Simulation summary

amorphous In-Ga-Zn oxide (In:Ga:Zn = 1:4:1), O atom (bonded to 3 Ga; 3.75 Å from the defect) at an O vacancy holding two H (charge 0; as two H on metals; the missing O was bonded to 3 Ga; nearest metals Ga at 2.1 Å, Ga at 2.3 Å, Ga at 2.9 Å, Zn at 3.0 Å and Ga at 3.2 Å) by LAK on r²SCAN geometries (remark: such values missed their lab check; a learned potential made the glass; includes a lasting rearrangement of the glass) => C_Q(¹⁷O) 4.73 MHz